DFT results

At the r²SCAN level, the neutral Ge vacancy (3-fold site) in Ge2Si5C5 (P3m1) (supercell size: 48 atoms, reference: pure elements) shows a ΔE_f of 5.6 eV.